According to r2SCAN, the V-Pt-Ga compound V6PtGa (Pm-3) has a unit cell dimension a of 4.769 Å.

At the r2SCAN level, the As_Si defect (site 5 of 5) in tin silicide (SnSi4) (I-4m2) (1-in-40 replacement) shows a unit cell dimension a of 4.006 Å, a lattice constant c of 28.40 Å, a mean distance between the dopant and its 4 nearest neighbours of 2.474 Å and an atomic volume change ΔΩ/Ω0 of 0.059 %.